Computed values

crystal, system, functional, remark, "change in n-type Schottky barrier height, ΔSBH_n (positive with rising EWF) [eV]"
nitrogen vacancy in an O-rich TiN(001)/a-SiO2/TiN(001) stack (1.7 additional O per nm²), "electrode plane in contact with the oxide, interface 1, first shell of 5 Ti, defect coverage 8.6×10¹³ cm⁻²", PBEsol, one site in one model; only its sign was checked against measurements, -0.02
oxygen vacancy in a TiN(001)/m-HfO2(010)/TiN(001) electrode stack, "within the monoclinic HfO2 layer, d = 4.4 Å from the electrode's outermost plane, interface 1, 4 Hf neighbours, 9.4×10¹³ cm^-2", LAK, one site in one model; another form of the defect shifts it differently; only its sign was checked against measurements, 0.12
H interstitial in a TaC(001)/monoclinic HfO2(001)/TaC(001) stack, "1.9 Å from the outermost atomic plane of the electrode at interface 1, 7.5×10¹³ cm⁻²", r2SCAN, one site in one model; only its sign was checked against measurements, 0.13
"interstitial O in a stack with an a-HfO2 dielectric, TaN(001) top and bottom electrodes and 4.8 extra O per nm²", "2.2 Å from the outermost atomic plane of the electrode at interface 1, 8.0×10¹³ cm⁻²", r2SCAN, one site in one model; only its sign was checked against measurements, 0.13
one N atom replacing O in the W(001)/o-Hf0.5Zr0.5O2/W(001) structure, "1.8 Å from the outermost atomic plane of the electrode at interface 2, coordinated by 1 W and 2 Zr, 7.5×10¹³ cm⁻²", r2SCAN, one site in one model; only its sign was checked against measurements, -0.04
Al_Ti defect in a TiN(111)/orthorhombic Hf0.5Zr0.5O2/TiN(111) capacitor, "on a site coordinated to 3 N + 1 O + 1 Zr in the electrode plane adjoining interface 1, at an areal concentration of 6.3×10¹³ cm⁻²", r2SCAN, one site in one model; includes another atom's leaving its site; the oxide holds a little charge at the Fermi level; only its sign was checked against measurements, 0.03
Al on Ti's site in a stack of amorphous HfO2 and amorphous SiO2 between TiN(001) electrodes with 1.7 more O per nm², "in the electrode's outer plane at interface 1 (with the amorphous HfO2), at a site bonded to 5 N + 1 O, 8.6×10¹³ per cm²", r2SCAN, one site in one model; only its sign was checked against measurements, -0.04
H interstitial in a stack of monoclinic HfO2(010) between two Mo(110) electrodes, "3.2 Å into the electrode, measured from interface 1, 9.4×10¹³/cm²", HSE06, one site in one model; only its sign was checked against measurements, -0.03
La on Ru's site in a stack of amorphous SiO2 between Ru(0001) electrodes with 1.1 more O per nm², "1.2 Å from the electrode's outer plane at interface 1, at a site bonded to 1 O + 9 Ru, 10.5×10¹³ per cm²", r2SCAN, one site in one model; the defect moves or rebonds away from this site; another form of the defect shifts it differently; only its sign was checked against measurements, -0.69
Cl in place of O in a stack of (010) monoclinic ZrO2 between (001) TiN electrodes, "2.3 Å from the outermost atomic plane of the electrode at interface 1, coordinated by 1 Ti and 2 Zr, 9.2×10¹³ cm⁻²", r2SCAN, one site in one model; includes another atom's leaving its site; only its sign was checked against measurements, 0.01
Y on the Al site of an amorphous Al2O3 film stacked between Mo(110) electrodes, "2.7 Å off the electrode's outermost plane at interface 1, site: 4 O, 8.9×10¹³ per cm²", LAK, one site in one model; includes a wider rearrangement of the stack; another form of the defect shifts it differently; only its sign was checked against measurements, 0.34
Cl_O substitution in the Ti3AlC(001)/amorphous HfO2/Ti3AlC(001) sandwich, "1.9 Å from the outermost atomic plane of the electrode at interface 1, coordinated by 1 Al and 2 Hf, 7.2×10¹³ cm⁻²", PBEsol, one site in one model; includes a wider rearrangement of the stack; the oxide holds a little charge at the Fermi level; only its sign was checked against measurements, -0.02
interstitial O in a stack of amorphous SiO2 between Pt(111) electrodes, "3.9 Å inside the electrode from interface 1, 9.9×10¹³ per cm²", PBEsol, one site in one model; includes a wider rearrangement of the stack; only its sign was checked against measurements, -0.01
N_O substitution in the TaN(001)/amorphous SiO2/TaN(001) sandwich containing 4.0 extra O per nm², "2.3 Å from the outermost atomic plane of the electrode at interface 1, coordinated by 1 Si and 1 Ta, 8.0×10¹³ cm⁻²", HSE06, one site in one model; only its sign was checked against measurements, -0.03
oxygen vacancy in an O-rich W(110)/a-HfO2/W(110) stack (6.2 additional O per nm²), "1.4 Å from the outermost atomic plane of the electrode at interface 2, coordinated by 1 Hf and 3 W, 8.8×10¹³ cm⁻²", LAK, one site in one model; only its sign was checked against measurements, 0.11
Al_Hf substitutional defect in the Pt(111)/m-HfO2(010)/Pt(111) heterostructure, "within the monoclinic HfO2 layer, d = 3.1 Å from the electrode's outermost plane, interface 1, 7 O neighbours, 9.4×10¹³ cm^-2", r2SCAN, one site in one model; the defect moves or rebonds away from this site; only its sign was checked against measurements, 0.10
N_O substitution in the W(110)/amorphous Al2O3/W(110) sandwich containing 6.2 extra O per nm², "1.2 Å from the outermost atomic plane of the electrode at interface 1, coordinated by 1 Al and 3 W, 8.8×10¹³ cm⁻²", HSE06, one site in one model; only its sign was checked against measurements, 0.11
a Ru vacancy in a stack of amorphous Al2O3 between Ru(0001) electrodes, "in the electrode's outer plane at interface 1, at a site bonded to 1 O + 9 Ru, 10.5×10¹³ per cm²", PBEsol, one site in one model; includes a wider rearrangement of the stack; only its sign was checked against measurements, -0.06